First-principles data

Calculations on a Si atom (bonded to 4 O at 1.59 to 1.62 Å; 1.7 Å into the amorphous SiO2 from the Si/SiO2 interface at the channel's upper face) in a stack of Si(001)/SiO2/HfO2 structure with lanthanum incorporated in the gate dielectric with r2SCAN ΔSCF on HSE06 geometries (remark: atoms' shifts narrowly missed their lab check; one small model of the interface; the frozen core made Si's shifts 12% too large in test molecules; includes this model's interface dipole) yield a core-level Si 2p binding-energy shift (relative to the mean line inside the Si) of 3.81 eV.
Calculations on adsorbed Ti(CH3)2 + adsorbed H → adsorbed Ti(CH3) + adsorbed CH4 on Al-terminated Al3Ti(110) with optB88-vdW//rev-vdW-DF2 (remark: this method puts whole depositions too far uphill) yield a reaction energy (each species adsorbed separately) of 0.14 eV.
With r2SCAN+rVV10, we obtain for GaN (wurtzite), Sc content 33.3% of cation sites ((0001) film at 0% biaxial strain, one quasi-random Ga32Sc16N48 cell, single domain) a clamped-ion piezoelectric constant e33 of -0.88 C/m², an internal-strain part of the piezoelectric constant e33 of 2.63 C/m² and a clamped-ion elastic constant C33 of 359 GPa.
With harmonic transition-state theory on RPBE//rev-vdW-DF2, we obtain for the reaction Al(CH3CH(CH2)CH3)I2* → Al(CH3CH(CH2)CH3)I* + I* on Al-terminated θ-CuAl2(001) a log10 of the forward rate constant in s⁻¹ (200 °C) of 11.2, a log10 of the forward rate constant in s⁻¹ (300 °C) of 11.5, a log10 of the forward rate constant in s⁻¹ (400 °C) of 11.7, a log10 of the backward rate constant in s⁻¹ (300 °C, per site at unit coverages) of 11.6 and a log10 of the reaction probability per collision from the gas (300 °C) of 0.0.
With r2SCAN+rVV10, we obtain for a free-standing HfO2 slab (parent phase: tetragonal P42/nmc, orientation: (001), cation layers: 6) (indexed on a 3.6 × 3.6 × 5.2 Å cell, with 1 × (O replaced by 2 F) on each face per 25 Å² cell) (remark: not checked against measurements; the film left that phase as it relaxed, and what it became depends on the search) a mean bond length in cation layer 1 (counted from the surface, mean of both faces) of 2.081 Å, a mean bond length in cation layer 2 (counted from the surface, mean of both faces) of 2.128 Å and a mean bond length in cation layer 3 (counted from the surface, mean of both faces) of 2.131 Å.
With PBEsol ΔSCF on r2SCAN+rVV10 geometries, we obtain for a surface Al atom (bonded to 2 F and O, and to C of the adsorbate; level with the adsorbate-free surface's top heavy atom) beside reacted InMe3 (split into C2H6In (on F) and CH3 (on Al)) on F-terminated amorphous Al2O3 (7.2 F nm⁻²) (coverage 0.90 per nm²) (remark: its lab check passed, but had no case like this; one small patch, and a learned potential made the glass; the surface is metastable, as it has a lower form; other products may be lower) a core-level Al 2p3/2 binding-energy shift (relative to the substrate's own line) of 0.05 eV.
With transition-state theory on optB88-vdW//r2SCAN+rVV10, we obtain for the reaction HfCp(OMe)3 → Hf(C5H5)(OMe)2* + OMe* (HfCp(OMe)3 = (cyclopentadienyl)trimethoxohafnium) on clean Ru(0001) (1.01 nm² cell, gas at 10 Pa) (remark: r2SCAN+rVV10 missed its lab check on sticking probabilities; the product can fall back, so it assumes a further step that takes 1 s; with estimated vibrations) a log10 of the net rate per site in s⁻¹, ignoring competing reactions (150 °C) of -0.9, a log10 of the net rate per site in s⁻¹, ignoring competing reactions (250 °C) of -0.8, a log10 of the net rate per site in s⁻¹, ignoring competing reactions (350 °C) of -0.9 and a log10 of the net rate per site in s⁻¹, ignoring competing reactions (450 °C) of -2.8.
With r2SCAN with semicore states, we obtain for an In atom (bonded to 5 O at 2.10 to 2.30 Å) in amorphous InGaZnO4 (cooled at 270 K/ps) (defect-free, quenched sample 5) (remark: such values missed their lab check, which had only other elements; a learned potential made the glass) a quadrupole coupling C_Q of ¹¹⁵In of 223 MHz.
With B3LYP-D4/C-PCM, we obtain for Si–O bond cleavage in SiF3-OPO(OH)2 (a cluster model of phosphosilicate glass) by HF2⁻ in aqueous solution (3 further explicit waters, etchant at 1 mol/L, associative path) (remark: this method missed its lab check) a Gibbs energy rise at 25 °C (between the two points that set ωB97M-V's barrier) of 23.7 kJ/mol.
With transition-state theory on optB88-vdW//r2SCAN+rVV10, we obtain for pyridine adsorbed on H-passivated Si(100)-2×1 with each dimer atom bonded to one H (1.18 nm² cell) (remark: not checked against measurements) a log10 of the rate constant of molecular desorption in s⁻¹ (150 °C) of 12.7.
With PBE0-D3(BJ) on r2SCAN+rVV10 geometries, we obtain for the reaction La-O + NH3 → La-NH2 + H-O of one molecule with one La-O bond in amorphous LaAlO3 (at one 2.59 Å bond picked as typical, with the attacked La bonded to 7 O, and the leaving O to 1 Al and 3 La at angles of 92°, 99° and 102° to the bond) (remark: the same calculation in r2SCAN+rVV10 missed its lab check on reaction energies; a learned potential made the glass; other bonds change too; the search is unsure in glasses with a metal) a reaction energy (from the free gas and the empty glass, negative if favourable) of 1.29 eV.
With ωB97M-V/SMD//B3LYP-D4, we obtain for the first transition state in the aqueous oxidation of the Si-Ge bond of Si(OSiH3)2(GeH3)-GeH3 (a cluster model of SiGe under its native oxide) by H2O2 (3 further explicit waters, etchant at 1 mol/L, multistep oxidation; at this point: Si-O forms and H transfer) a Si-Ge Wiberg bond order (bond to the leaving group) of 0.89, an intrinsic atomic orbital charge on the central Si of 1.11 e, an intrinsic atomic orbital charge on the leaving Ge of 0.17 e and a Si-O Wiberg bond order (forming bond) of 0.36.